DFT results

orthorhombic VMnIrRh intermetallic (Pmmm) (+3% biaxial strain in the (001) plane) was studied in DFT-LDA, where its mean in-plane stress, positive in tension equals 11.64 GPa. tetragonal Sc$_3$PtCu$_2$ intermetallic (P4/mmm) was studied in r2SCAN meta-GGA, where its bulk modulus equals 110 GPa.